Calculated properties

| Crystal | System | Method | Remark | Result |
|---|---|---|---|---|
| 1L-GaS contacted by VTe2 | - | r2SCAN+rVV10 with HSE06 band edges | this method failed a lab check: a barrier's change between two contacts, against spectra | ΦBn 1.21 eV; ΦBp 2.064 eV |
| Sn substituting for Ge at the Al(001)/Ge(001) interface | 1.55×10¹⁴ per cm² | r2SCAN | an idealized interface; this method failed its lab check | Schottky barrier height for electrons, φBn 0.15 eV; φB,p 0.20 eV |
| rhombohedral Bi(01-12)/cubic MgSe2(100) | - | r2SCAN+rVV10 with HSE06 band edges | this method failed a lab check: a barrier's change between two metals on one substrate | ΦBn 0.98 eV; ΦBp 1.69 eV |
| Pd(111) on CaMoO4(112) (scheelite structure) | - | r2SCAN+rVV10 with HSE06 band edges | - | ΦBn 1.35 eV |
| cubic NdMg2(100)/orthorhombic PbZrO3(001) | - | r2SCAN+rVV10 with HSE06 band edges | this method failed a lab check: a barrier's change between two metals on one substrate; 4f levels left out | ΦBn 0.00 eV; ΦBp 3.54 eV |
| cubic Nb(110)/tetragonal SrO2(001) | - | r2SCAN+rVV10 with HSE06 band edges | this method failed a lab check: a barrier's change between two metals on one substrate | ΦBn 2.59 eV; ΦBp 2.12 eV |
| YGa6/Ge(001) | - | r2SCAN with HSE06 band edges | this method failed its lab check | ΦBn 0.35 eV; ΦBp 0.30 eV |
| P42/mnm RuO2(100) on Fm-3m HfO2(111) | - | r2SCAN+rVV10 with HSE06 band edges | this method failed a lab check: a barrier's change between two metals on one substrate | ΦBn 3.33 eV; ΦBp 2.10 eV |
| interfacial Mg occupying the Ga site at the Au(001)/GaAs(001) contact | 1.56×10¹⁴ per cm² | HSE06 | an idealized interface; the same calculation in r2SCAN failed its lab check on Si and Ge | Schottky barrier height for electrons, φBn 1.01 eV; φB,p 0.34 eV |
| a-LuScO3 on a 4H-SiC substrate | - | r2SCAN with hybrid band edges | a learned potential made the glass; this method failed a lab check: barrier for electrons | electron barrier from 4H-SiC into LuScO3 0.487 eV |
| Er5Si3/Si(001), with As segregated at the interface | - | r2SCAN with HSE06 band edges | this method failed its lab check; 4f levels left out | ΦBn 0.24 eV; ΦBp 0.88 eV |
| Mo3Ga/AlN(10-10) | - | r2SCAN with HSE06 band edges | this method failed its lab check | ΦBn 2.54 eV; ΦBp 3.06 eV |
| Ta2Si on Si(001), with segregated Al | - | r2SCAN with HSE06 band edges | this method failed its lab check | ΦBn 0.42 eV; ΦBp 0.70 eV |
| CoZn13/BeTe(110) | - | r2SCAN with HSE06 band edges | this method failed its lab check | ΦBn 1.70 eV; ΦBp 0.71 eV |
| ZrIr2 on Si(001) | - | r2SCAN with HSE06 band edges | this method failed its lab check | ΦBn 0.48 eV; ΦBp 0.64 eV |
| VNi2Ga/Si(001) | - | r2SCAN with HSE06 band edges | this method failed its lab check | ΦBn 0.54 eV; ΦBp 0.58 eV |
| AlN(11−20) with a Cu(111) overlayer | - | r2SCAN+rVV10 with HSE06 band edges | - | ΦBn 2.99 eV |
| ZrC/4H-SiC(000-1) | - | r2SCAN with HSE06 band edges | this method failed its lab check | ΦBn 1.72 eV; ΦBp 1.42 eV |
| hexagonal NbN(10-10)/rhombohedral LiTaO3(11-20) | - | r2SCAN+rVV10 with HSE06 band edges | this method failed a lab check: a barrier's change between two metals on one substrate | ΦBn 2.12 eV; ΦBp 3.12 eV |
| ScNiGa2/ZnO(0001) | - | r2SCAN with HSE06 band edges | this method failed its lab check | ΦBn -0.91 eV; ΦBp 3.41 eV |
| FeB4 on InAlP2(001) | - | r2SCAN with HSE06 band edges | this method failed its lab check | ΦBn 1.11 eV; ΦBp 1.13 eV |
| cubic Ni3Ge(100)/monoclinic TaON(100) | - | r2SCAN+rVV10 with HSE06 band edges | this method failed a lab check: a barrier's change between two metals on one substrate | ΦBn 0.29 eV; ΦBp 2.79 eV |
| 1L-PdS2 contacted by IrO2(110) | - | r2SCAN+rVV10 with HSE06 band edges | the sheet didn't stay whole; this method failed a lab check: a barrier's change between two contacts, against spectra | ΦBn 1.153 eV; ΦBp 1.084 eV |
| cubic Rh(100)/tetragonal Cu2CdSnTe4(001) | - | r2SCAN+rVV10 with HSE06 band edges | this method failed a lab check: a barrier's change between two metals on one substrate | ΦBn 0.35 eV; ΦBp 0.16 eV |